DFT results

Within PBEsol+D3(BJ), Hg2 Mg2 S2 Se1 Te1 [No. 8] is found to have an atomic volume of 26.5 Å³/atom.
Within r2SCAN, WIrCuAl3 [P2/m] is found to have an atomic volume of 17.2 Å³/atom.
Ag1 Al3 Cu2 Sc2 Zr1 [No. 38] was studied in r2SCAN+SOC, where its atomic volume equals 17.3 Å³/atom.
Within vdW-DF3-opt1, zinc tin phosphide [No. 115] ((001)-plane biaxial strain: +2%) is found to have an atomic volume of 22.8 Å³/atom.
Within PBEsol, Al1 Ir1 Li1 Ta1 [No. 216] (pressurized to 12 GPa) is found to have an atomic volume of 13.4 Å³/atom.
Ag3 Ni2 [No. 166] was studied in PBEsol, where its atomic volume equals 14.2 Å³/atom.
ZnInAsSe [R3m] was studied in PET-OMAD-S (machine-learned potential), where its atomic volume equals 25.5 Å³/atom.
Within MACE-MPA-0 (machine-learned potential), Co5 Ir1 [No. 12] is found to have an atomic volume of 11.7 Å³/atom.
Within PBEsol, Ag1 Ge2 Na1 Pt1 [No. 119] is found to have an atomic volume of 19.2 Å³/atom.
Cl1 I2 Li3 [No. 44] ((001)-plane biaxial strain: -0.75%) was studied in PET-OMat-S+D3(BJ) (machine-learned potential), where its atomic volume equals 26.5 Å³/atom.
H5 K1 Na2 Zn1 [No. 71] ((001)-plane biaxial strain: -1.5%) was studied in WC, where its atomic volume equals 12.6 Å³/atom.
Within PBEsol, Pt1 Rh2 [No. 63] is found to have an atomic volume of 14.1 Å³/atom.